Calculated properties

When the (110) surface of chalcopyrite CuGaS2 (space group I-42d) (11.3 Å film) is calculated with DFT-PBEsol, the E_surf is 0.54 J/m². We ran PBE+D3(BJ) on the (110) face of fcc Au (13.3 Å thick) (remark: doubtful: it includes the strain energy of another functional's geometry) and found that its E_surf is 1.56 J/m². Experimentally, Au (fcc, Fm-3m) has a mean surface energy of 1.4 J/m² (solid surface tension). We ran PET-OMat-S (machine-learned potential) on the (100) face of tetragonal MgNbO6Ta (space group P-42_1m) (9.5 Å thick) and found that its E_surf is 0.87 J/m². When the (11-20) surface of MgZnO2 (space group R-3m) (7.5 Å film) is calculated with rigid-ion Morse (force field), the E_surf is 1.98 J/m². We ran DFT (LDA) on the (010) face of monoclinic Al2InO6Sc (space group P2_1/c) (10.3 Å thick) (remark: doubtful: it includes the strain energy of another functional's geometry) and found that its E_surf is 1.03 J/m². We ran DFT-PBE on the (10-10) face of hcp Ru (9.3 Å thick) and found that its E_surf is 3.01 J/m². When the (100) surface of PtNiGe (space group Pmmn) (7.0 Å film) is calculated with RPBE (remark: doubtful: it includes the strain energy of another functional's geometry), the E_surf is 0.89 J/m². We ran DFT-PBE on the (110) face of tetragonal PtY2Zn (space group P4/mmm) (5.0 Å thick) and found that its E_surf is 1.03 J/m². When the (11-20) surface of Zn5S4Se (space group R3m) (5.8 Å film) is calculated with DFT-PBE, the E_surf is 0.41 J/m². When the (110) surface of HfTa2C3 (space group I4/mmm) (9.0 Å film) is calculated with PET-OMAD-S (machine-learned potential), the E_surf is 1.69 J/m². When the (11-20) face of rhombohedral BiNaS2 (space group R-3m) (8.1 Å thick) is calculated with DFT-PBEsol, the E_surf is 0.45 J/m². When the (111) surface of Au3Li (space group Pm-3m) (9.2 Å film) is calculated with PET-OMAD-S (machine-learned potential), the E_surf is 0.92 J/m². When the (11-20) face of rhombohedral AlB2Ga2P5 (space group R3m) (3.6 Å thick) is calculated with PBE+D3(BJ) (remark: doubtful: it includes the strain energy of another functional's geometry), the E_surf is 0.76 J/m². We ran revPBE on the (001) surface of GeSiN2O (space group P21) (9.6 Å film) (remark: doubtful: it includes the strain energy of another functional's geometry) and found that its E_surf is 1.38 J/m². We ran DFT-PBE on the (110) surface of Mn2ZnAl (space group P4/mmm) (3.9 Å film) and found that its E_surf is 1.68 J/m². We ran PET-OMAD-S (machine-learned potential) on the (11-20) face of trigonal Ge3SSeTe (space group P3m1) (4.0 Å thick) and found that its E_surf is 0.24 J/m². We ran SevenNet-0 (machine-learned potential) on the (010) face of orthorhombic HfPbS3 (space group Pnma) (5.7 Å thick) and found that its E_surf is 0.48 J/m². When the (001) surface of CuAu2 (space group C2/c) (4.6 Å film) is calculated with DFT (LDA) (remark: doubtful: it includes the strain energy of another functional's geometry), the E_surf is 1.56 J/m². We ran SevenNet-l3i5 (machine-learned potential) on the (110) surface of TaAl (space group P4/mmm) (6.0 Å film) and found that its E_surf is 2.00 J/m². When the (100) surface of BaZn2P2 (space group I4/mmm) (7.9 Å film) is calculated with DFT-PBEsol, the E_surf is 0.88 J/m². We ran DFT (LDA) on the (11-20) face of rhombohedral Ca2N (space group R-3m) (5.3 Å thick) (remark: doubtful: it includes the strain energy of another functional's geometry) and found that its E_surf is 1.01 J/m². When the (001) face of cubic Si2Sr (9.7 Å thick) is calculated with SevenNet-0 (machine-learned potential), the E_surf is 0.47 J/m². We ran DFT-PBEsol on the (110) surface of PtCdPb (space group F-43m) (11.5 Å film) and found that its E_surf is 0.83 J/m². When the (11-20) surface of BeTiB (space group P-6m2) (9.8 Å film) is calculated with DFT-PBE, the E_surf is 3.30 J/m².